First-principles data

When the pre-reaction complex of the gas-phase ligand exchange NbH₂Cl₃ + SiH₄ → NbH₃Cl₂ + SiH₃Cl (singlet state) is calculated with ωB97X-D3(BJ), the interatomic distance R(Nb-Cl) for the bond cleaved during the reaction is 2.31 Å, the Mayer bond index of the Nb-Cl bond that the reaction cleaves is 1.04, the interatomic distance R(Si-H) for the bond cleaved during the reaction is 1.51 Å, the Mayer bond index of the Si-H bond that the reaction cleaves is 0.68, the d(Nb–H) for the bond formed by the reaction is 2.02 Å and the niobium-hydrogen bond order from Mayer analysis for the bond that the reaction forms is 0.26.